Calculated properties

BaIrGa in P63/mmc by r2SCAN → volume-normalized absorption cross section of a small nanosphere in water (400–700 nm) 17 μm²/μm³, volume-normalized absorption cross section of a small nanosphere in water (700–1350 nm) 7.0 μm²/μm³
Sr2AlGeAs in P21/m, no. 11 by r2SCAN+rVV10 → dE_g/dP -25.0 meV/GPa, calculated dE_g/d ln V 0.89 eV, calculated volume deformation potential of the minimum direct band gap 1.37 eV, bulk modulus −V(∂P/∂V) 35.6 GPa
MgIn8Ga2 in Cmmm, no. 65 by r2SCAN → real part of the dielectric constant at a wavelength of 633 nm -41, ε2 at 633 nm 17
lithium metatantalate in P213, no. 198 by r2SCAN → Pugh ratio (K/G) 2.09, longitudinal sound velocity vL 5.37 km s⁻¹, shear-wave speed cs 2.90 km s⁻¹, Debye-averaged speed of sound 3.24 km s⁻¹, θ_Debye 438 K, lower limit of lattice thermal conductivity 1.3 W m-1 K-1; vs lab value: LiTaO3 (R3c): longitudinal speed of sound 6.19 km/s (acoustic velocity for backward Brillouin scattering), transverse speed of sound 3.6 km/s; LiTaO3 (trigonal, R3c): Debye temperature 527.6 K (298 K, from elastic constants, Hill average of measured adiabatic single-crystal elastic constants)
Ca4P6O19 in P-1, no. 2 by r2SCAN shifted to the HSE06 gap → photon energy hν at the 1 per micron onset of direct absorption 8.30 eV, calculated E_onset − Eg 0.86 eV, photon energy hν at the 10 per micron onset of direct absorption 8.91 eV, 589 nm absorption coefficient due to k-conserving transitions 0.00 per μm, theoretical maximum power conversion efficiency of a 0.5 μm thick solar cell from direct absorption 0.0 %
ScPd9Al2 in P4/mmm, no. 123 by r2SCAN → reflectivity at 450 nm 64 %, reflectivity at 550 nm 60 %, reflectivity at 633 nm 56 %, reflectivity at 650 nm 56 %
La4Y3ScSe8 in R-3m by r2SCAN+rVV10 → La 5d partial density of states at the Fermi level per eV per La atom 0.82, La 4f partial density of states at the Fermi level per eV per La atom 0.22, Y 4d partial density of states at the Fermi level per eV per Y atom 0.61, Sc 3d partial density of states at the Fermi level per eV per Sc atom 1.05, Se 4p partial density of states at the Fermi level per eV per Se atom 0.070
Ba2Ag3AuSb4 in P-4m2 by r2SCAN+rVV10 → plasma energy 4.23 eV, √⟨v_F²⟩ 7.42 ×10⁵ m/s, product of resistivity and mean free path 22.2 ×10⁻¹⁶ Ω m², min. plasma freq. 2.07 eV, max. plasma freq. 4.97 eV, product of bulk resistivity and mean free path (ρ0λ) along the optimal axis 16.6 ×10⁻¹⁶ Ω m²
Ti3Ir2Ga in P4/mmm by r2SCAN → imaginary part of the interband dielectric function at 0.5 eV 43, imaginary part of the interband dielectric function at 0.75 eV 36, imaginary part of the interband dielectric function at 1 eV 25, imaginary part of the interband dielectric function at 1.25 eV 22, imaginary part of the interband dielectric function at 1.5 eV 21, imaginary part of the interband dielectric function at 2 eV 27
Bi6Cr5Se16 in P-1, no. 2 by r2SCAN → Cr–Se nearest-neighbor distance 2.49 Å, Bi–Se nearest-neighbor distance 2.76 Å
BiTaO4 in P-1 by r2SCAN → occupation n_2p per O atom 4.9, occupied O 2p band center relative to the valence band maximum -2.74 eV
Ti3V4Mo2 in C2/m, no. 12 by r2SCAN → 11 component of the elastic stiffness tensor in Voigt notation 237 GPa, 12 component of the elastic stiffness tensor in Voigt notation 84.3 GPa, 13 component of the elastic stiffness tensor in Voigt notation 109 GPa, 22 component of the elastic stiffness tensor in Voigt notation 239 GPa, 23 component of the elastic stiffness tensor in Voigt notation 111 GPa, 33 component of the elastic stiffness tensor in Voigt notation 235 GPa
Ba2AlBi2 in Ibam, no. 72 by r2SCAN+rVV10 → principal EFG component Vzz at the Ba site -1.89 ×10²¹ V/m², EFG asymmetry parameter η at the Ba site 0.75, Ba quadrupolar coupling magnitude 10.8 MHz, highest Ba NQR frequency 5.89 MHz, principal EFG component Vzz at the Al site -0.13 ×10²¹ V/m², EFG asymmetry parameter η at the Al site 0.76
SrI2 in Pbca by r2SCAN + SOC → VB spin splitting 0.00 meV, VB spin-splitting coefficient α 0.00 eV Å, conduction-band spin splitting Δc 0.00 meV, conduction-band spin-splitting coefficient α 0.00 eV Å
Cs2La4Cu4S9 in C2/m by r2SCAN+rVV10 → formation energy from the elements -1.67 eV atom⁻¹
CaCuZn in Pnma, no. 62 by r2SCAN → principal EFG component Vzz at the Ca site 0.64 ×10²¹ V/m², EFG asymmetry parameter η at the Ca site 0.08, Ca quadrupolar coupling magnitude 0.631 MHz, highest Ca NQR frequency 0.135 MHz, principal EFG component Vzz at the Cu site 1.79 ×10²¹ V/m², EFG asymmetry parameter η at the Cu site 0.16